DFT results

## Ni3Sn-type Ni3In
r²SCAN results
average Ni vibrational frequency ωav: 182 cm⁻¹
average In vibrational frequency ωav: 147 cm⁻¹

## SnO(SeO3) in Ima2
r²SCAN results
average Sn vibrational frequency ωav: 206 cm⁻¹
average Se vibrational frequency ωav: 260 cm⁻¹
average O vibrational frequency ωav: 437 cm⁻¹

## SrAg2V4O12 in P4/nbm
r²SCAN results
average Ag vibrational frequency ωav: 82 cm⁻¹
average Sr vibrational frequency ωav: 136 cm⁻¹
average V vibrational frequency ωav: 397 cm⁻¹
average O vibrational frequency ωav: 421 cm⁻¹

## Ca2NCl in R-3m
r²SCAN results
average Ca vibrational frequency ωav: 212 cm⁻¹
average N vibrational frequency ωav: 373 cm⁻¹
average Cl vibrational frequency ωav: 159 cm⁻¹

## Sr3Ge2B6O16 in P-1
r²SCAN results
average Sr vibrational frequency ωav: 130 cm⁻¹
average Ge vibrational frequency ωav: 310 cm⁻¹
average B vibrational frequency ωav: 856 cm⁻¹
average O vibrational frequency ωav: 535 cm⁻¹

## MnIn2F8 in C2/m
r2SCAN+U results
average Mn vibrational frequency ωav: 206 cm⁻¹
average In vibrational frequency ωav: 179 cm⁻¹
average F vibrational frequency ωav: 287 cm⁻¹

## NbNiIn in F-43m
r²SCAN results
average Nb vibrational frequency ωav: 177 cm⁻¹
average Ni vibrational frequency ωav: 218 cm⁻¹
average In vibrational frequency ωav: 151 cm⁻¹

## Ru3Sn7 in Im-3m
r²SCAN results
average Ru vibrational frequency ωav: 171 cm⁻¹
average Sn vibrational frequency ωav: 121 cm⁻¹